Calculated properties

[SevenNet-0+D3(BJ) (machine-learned potential)] Bi2GaTlO6 (bismuth gallium thallium oxide) (space group P-6m2, No. 187): G_VRH = 29.99 GPa, polycrystalline Young's modulus (Hill) = 83.57 GPa, elastic stiffness constant C11 = 155.7 GPa, elastic stiffness constant C12 = 118.7 GPa, elastic stiffness constant C13 = 114.6 GPa, elastic stiffness constant C33 = 166.8 GPa